DFT results

With DFT (r2SCAN), we obtain for Nb<sub>10</sub>Ti (C2/m) an elastic modulus c<sub>46</sub> of -18.3 GPa.

With DFT (r2SCAN), we obtain for CuMg<sub>3</sub>Y<sub>4</sub> (P4/mmm) a plasma frequency of 2.98 eV, a square root of the mean-square Fermi velocity of 3.50 ×10⁵ m/s, a ρλ of 20.9 ×10⁻¹⁶ Ω m², a smallest principal plasma frequency of 2.95 eV, a Drude plasma energy (maximum over directions) of 3.04 eV and a product of resistivity and electron mean free path along the most favourable axis of 19.3 ×10⁻¹⁶ Ω m².

Calculations on Eu<sub>2</sub>LaRh (Cmcm) with DFT (r2SCAN) yield a La 5d electron count per atom (filled states) of 2.1, a centre of gravity of the occupied La 5d states with respect to the Fermi energy of -1.77 eV, a La 4f electron count per atom (filled states) of 0.2, a centre of gravity of the occupied La 4f states with respect to the Fermi energy of -2.06 eV, a Eu 5d electron count per atom (filled states) of 1.4 and a centre of gravity of the occupied Eu 5d states with respect to the Fermi energy of -1.43 eV.

Calculations on CuFe<sub>3</sub> (Cmmm) with DFT (r2SCAN) yield an EFG tensor eigenvalue V<sub>zz</sub> for Cu of 1.80 ×10²¹ V/m², a Cu quadrupolar asymmetry parameter η<sub>Q</sub> of 0.19, a magnitude of C<sub>Q</sub>(Cu) of 9.57 MHz and a max. NQR freq. (Cu) of 4.81 MHz.

With r²SCAN+rVV10, we obtain for CdRb<sub>2</sub>Se<sub>4</sub>Th (P2/m) a formation energy of -1.51 eV per atom.

With r²SCAN+rVV10, we obtain for Ag3PdBr6Cl2 (C2/m) a dip position in the reflection spectrum of 520 nm and a dip reflectance of 17 %.

Calculations on In<sub>2</sub>SiTe<sub>6</sub> (C2/c) with r²SCAN+rVV10 yield a conduction-band density-of-states effective mass of 1.5 m0, a N<sub>c</sub> at room temperature of 4.5e+19 cm⁻³, a CB1–CB2 separation of 0.11 eV, a hole eff. mass of 1.2 m0, a hole density-of-states effective mass of 2.1 m0 and a valence-band effective DOS at room temperature of 7.5e+19 cm⁻³.

With r²SCAN+rVV10, we obtain for C<sub>14</sub>H<sub>11</sub>N<sub>2</sub>NdO<sub>11</sub> (P-1) a formation energy of -0.81 eV per atom.